Computed values

| formula | symmetry | theory | result |
|---|---|---|---|
| Ti₆NiRh₅ | Immm | r²SCAN | states at the Fermi level per eV per atom of its element (Ti 3d) 1.43; states at the Fermi level per eV per atom of its element (Ni 3d) 0.77; states at the Fermi level per eV per atom of its element (Rh 4d) 0.47 |
| Sr₂MgAu₄Ge₃ | P-4m2 | r²SCAN | states at the Fermi level per eV per atom of its element (Sr 4d) 0.56; states at the Fermi level per eV per atom of its element (Au 5d) 0.12; states at the Fermi level per eV per atom of its element (Ge 4s) 0.043; states at the Fermi level per eV per atom of its element (Ge 4p) 0.52 |